DFT results

Within r²SCAN+rVV10//rev-vdW-DF2, SiH2Cl2 on the Si-terminated RhSi(011) surface (MnP type, axes b < a < c) with a precoverage of 8.8 Cl per nm² (slab area 1.58 × 10⁻¹⁴ cm² per cell) (remark: the same calculation in rev-vdW-DF2 missed its lab check on clean surfaces) is found to have an E_ads (negative if bound) of -0.35 eV.
charge-compensated In-doped HfO2, space group Pbcn (No. 60), 6.25% cation-site doping, 1.56% of O sites vacant (epitaxial constraint: polar phase (001), biaxial strain -2%, orientation of lowest energy for this phase, 1 SQS, Hf30In2O63) was studied in HSE06 on r²SCAN+rVV10 geometries (remark: not checked against measurements), where its HOMO energy relative to the polar Pca2_1 film, anion-aligned equals -0.41 eV and its CBO with respect to the polar Pca21 film, aligned at the anions equals -0.61 eV.